First-principles data

RbAl(NH2)4 [P4/n] | r2SCAN+rVV10 | rms displacement along one axis at 298 K (Rb) 0.173 Å | rms displacement along one axis at 298 K (Al) 0.117 Å | rms displacement along one axis at 298 K (N) 0.151 Å | rms displacement along one axis at 298 K (H) 0.199 Å
La2CoInO6 [P21/c], at 600 K | r2SCAN+U | lattice thermal conductivity (a) 2.4 W/(m K) | lattice thermal conductivity (b) 2.1 W/(m K) | lattice thermal conductivity (c) 2.5 W/(m K)
BaVS3 (barium vanadium sulfide) [Cc] | r2SCAN and HSE06 (remark: signs depend on the cell's orientation) | piezoelectric stress coefficient (e31) 0.20 C/m² | piezoelectric stress coefficient (e32) 0.10 C/m² | piezoelectric stress coefficient (e33) -0.29 C/m² | piezoelectric stress coefficient (e35) 0.06 C/m²
Sr5Se7 [P-1] | r2SCAN and r2SCAN+rVV10 | highest polar longitudinal frequency 257 cm-1
La2Pd2O5 [P42/m] | r2SCAN+SOC (remark: The undoped crystal's own electrons and holes change the coefficient by 10 μV/K or more up to 10¹⁸ per cm³ at 900 K, and the second set's often at heavier doping and lower temperature too. Those values hang on the gap, and on giving electrons and holes the same relaxation time. r2SCAN usually makes a gap too narrow. HSE06 gives these bands a gap of 2.84 eV; The holes are so heavy that they may hop rather than move in bands, which the calculation assumes) | undoped Seebeck coefficient (900 K) -638 μV/K
gamma-copper molybdate | r2SCAN | highest phonon frequency 1012 cm-1 | highest longitudinal phonon frequency at gamma 1012 cm-1 | mean phonon frequency 372 cm-1 | Debye temperature of the mean phonon frequency 714 K | widest phonon gap 44 cm-1 | zero point energy 69.3 meV/atom
KAuCl4 (potassium tetrachloroaurate(III)) [P21/c], holes | r2SCAN+SOC (remark: The undoped crystal's own electrons and holes change the coefficient by 10 μV/K or more up to 10¹⁸ per cm³ at 900 K, and the second set's often at heavier doping and lower temperature too. Those values hang on the gap, and on giving electrons and holes the same relaxation time. r2SCAN usually makes a gap too narrow. HSE06 gives these bands a gap of 2.59 eV; The holes are so heavy that they may hop rather than move in bands, which the calculation assumes) | highest power factor over relaxation time (300 K) 4.8 ×10¹⁰ W/(m K² s) | highest power factor over relaxation time (600 K) 5.5 ×10¹⁰ W/(m K² s) | highest power factor over relaxation time (900 K) 6.2 ×10¹⁰ W/(m K² s)
baryte (barium sulfate) | r2SCAN | formation energy -2.45 eV/atom; vs observed: formation enthalpy = -1473.2 kJ/mol, or -2.5448 eV/atom (298 K)
WAl4 [Cm], 300 K | r2SCAN | median free path (heat carriers) 34 nm | median speed (heat carriers) 3.4 km/s | median lifetime (heat carriers) 9.4 ps
cubic antiperovskite rubidium auride oxide, electrons | HSE06+SOC | Seebeck coefficient at 900 K (doping 1e+18 per cm³) -421 μV/K | Seebeck coefficient at 900 K (doping 1e+19 per cm³) -422 μV/K | Seebeck coefficient at 900 K (doping 1e+20 per cm³) -236 μV/K | Seebeck coefficient at 900 K (doping 1e+21 per cm³) -84 μV/K
monoclinic FePO4 [P21/c] | r2SCAN+U | isochoric specific heat at 298 K 0.650 J/(g K)
CaBi2O6 [P42/mnm] | r2SCAN (remark: without LO-TO splitting) | highest zone-center phonon frequency 653 cm-1
LaCuW2O8 [P-1] | r2SCAN | mean phonon frequency (La) 127 cm-1 | mean phonon frequency (Cu) 138 cm-1 | mean phonon frequency (W) 194 cm-1 | mean phonon frequency (O) 452 cm-1
Ag2Ru2O7 [C2/m] | r2SCAN | formation energy -0.70 eV/atom
YSiBO5 [P31] | r2SCAN (remark: without LO-TO splitting) | highest zone-center phonon frequency 1165 cm-1
CuMnSnS4 [Imma], at 600 K | r2SCAN (remark: metallic, and in good metals electrons carry most of the heat; the lattice part leaves out scattering by electrons, so may be too high) | lattice thermal conductivity within one 100 nm grain (a) 1.6 W/(m K) | lattice thermal conductivity within one 100 nm grain (b) 2.0 W/(m K) | lattice thermal conductivity within one 100 nm grain (c) 1.7 W/(m K)